DFT results

Within DFT (r2SCAN), Sr2RhPdN [P4/mmm] is found to have an imaginary dielectric function ε_2 (interband only) at 3 eV of 7.4 and an imaginary dielectric function ε_2 (interband only) at 5 eV of 3.2. SnHfO3 [R-3, no. 148] was studied in r2SCAN+rVV10, where its elastic modulus c15 equals -3.8 GPa. Within DFT (r2SCAN), Sr2ZnPtO6 [R-3] is found to have a J_s of 0.19 T and a spin polarization at the Fermi level of -98 %. Within DFT (r2SCAN), USr2O2N2 [I4/mmm, no. 139] is found to have a calculated smallest direct gap including spin–orbit coupling (SOC) of 1.08 eV. Mn5NaS8 [P1, no. 1] was studied in DFT (r2SCAN), where its V/N equals 19.3 A^3/atom. Within r2SCAN+rVV10, URh2Tl2Se6 [C2/m, no. 12] is found to have a V/N of 25.4 A^3/atom. Within DFT (r2SCAN), BiScO3 [R3m] is found to have a size of the Sc NMR quadrupolar coupling C_Q of 12.3 MHz, a highest ν_NQR(Sc) of 2.64 MHz, a zz component of the O electric-field-gradient tensor in its principal axis system of 5.81 ×10²¹ V/m², an asymmetry parameter of the electric field gradient at O of 0.10, a size of the O NMR quadrupolar coupling C_Q of 3.59 MHz and a highest ν_NQR(O) of 1.08 MHz. C12H11N3O [P2_1, no. 4] was studied in r2SCAN+rVV10, where its calculated band gap E_g equals 2.19 eV. SnMn5O8 [P1, no. 1] was studied in r2SCAN+U shifted to the HSE06 gap, where its RI at 589 nm (19° from the c axis) equals 1.63, its refractive index at 589 nm nearly normal to the ac plane equals 2.08 and its RI at 589 nm (vibration direction 4° from a) equals 2.48. Within DFT (r2SCAN), ScF3 [R-3c] is found to have a zz component of the Sc electric-field-gradient tensor in its principal axis system of 0.006 ×10²¹ V/m², an asymmetry parameter of the electric field gradient at Sc of 0.00, a size of the Sc NMR quadrupolar coupling C_Q of 0.033 MHz, a highest ν_NQR(Sc) of 0.007 MHz, a zz component of the F electric-field-gradient tensor in its principal axis system of 5.72 ×10²¹ V/m² and an asymmetry parameter of the electric field gradient at F of 0.03. C9H12N4O4S [P-1, no. 2] was studied in r2SCAN+rVV10, where its E_hull equals 214 meV atom⁻¹, its cohesive energy equals 4.69 eV atom⁻¹ and its theoretical density equals 1.57 g/cm^3. Bi2Pd2Te [Cmc2_1, no. 36] was studied in DFT (r2SCAN), where its imaginary dielectric function ε_2 (interband only) at 0.5 eV equals 91, its imaginary dielectric function ε_2 (interband only) at 0.75 eV equals 75, its imaginary dielectric function ε_2 (interband only) at 1 eV equals 64, its imaginary dielectric function ε_2 (interband only) at 1.25 eV equals 45, its imaginary dielectric function ε_2 (interband only) at 1.5 eV equals 32 and its imaginary dielectric function ε_2 (interband only) at 2 eV equals 25. Within r2SCAN+rVV10, Cr3Fr2Se6 [C2/m, no. 12] is found to have a number of electrons in occupied 3d states per Cr atom of 4.7, a band center ε_3d − E_F of occupied Cr states of -1.86 eV, a number of electrons in occupied 4p states per Se atom of 4.7 and a band center ε_4p − E_F of occupied Se states of -2.38 eV. Within hybrid DFT (HSE06), CoCr2Te4 [C2/m] is found to have a calculated band gap E_g of 0.00 eV. Pt4Pd5Rh [C2/m, no. 12] was studied in DFT (r2SCAN), where its shear elastic modulus equals 71.2 GPa, its Young's modulus equals 192 GPa, its ν equals 0.35, its theoretical density equals 15.7 g/cm^3, its bulk modulus under hydrostatic loading equals 215 GPa and its universal elastic anisotropy (A_U) equals 0.85. Within r2SCAN + SOC, CuGaCr4Te8 [F-43m] is found to have a spin contribution to the magnetization of 0.38 T. Within r2SCAN shifted to the HSE06 gap, Sr2NbN3 [Cmc21] is found to have a direct optical absorption onset E_onset at 1 μm⁻¹ of 3.67 eV, a calculated offset of the absorption onset above the band gap of 0.26 eV, a direct optical absorption onset E_onset at 10 μm⁻¹ of 4.05 eV, an absorption coefficient at 589 nm from direct transitions of 0.00 per μm and an ideal PCE at 0.5 μm absorber thickness (direct transitions only) of 0.7 %. Within DFT (r2SCAN), Al7Ag2Mg3 [R-3m, no. 166] is found to have a nearest-neighbour spacing d(Al–Al) of 2.65 Å, a nearest-neighbour bond length d(Ag–Al) of 2.68 Å, a nearest-neighbour bond length d(Mg–Al) of 3.10 Å and a nearest-neighbour bond length d(Mg–Ag) of 3.13 Å. Within DFT (r2SCAN), PtCdBa3O6 [R-3c, no. 167] is found to have a Bader partial charge averaged over Ba sites of 1.55 e, a Bader partial charge averaged over Cd sites of 1.18 e, a Bader partial charge averaged over Pt sites of 1.45 e and a Bader partial charge averaged over O sites of -1.21 e. HfMn5 [F-43m] was studied in DFT (r2SCAN), where its largest sphere-integrated spin magnetisation equals 3.87 μ_B. Within hybrid DFT (HSE06), PtCa2P2 [C2/m, no. 12] is found to have a calculated band gap E_g of 0.00 eV. Within DFT (r2SCAN), LaPtGeO [P4/nmm] is found to have a density of states at the Fermi level with spin-orbit coupling of 0.29 per eV per atom. Within DFT (r2SCAN), SrMg5In6 [Cmmm] is found to have a Fermi-level density of states of 0.42 per eV per atom. RhYbSr3O6 [R-3c, no. 167] was studied in DFT (r2SCAN), where its largest sphere-integrated spin magnetisation equals 0.84 μ_B.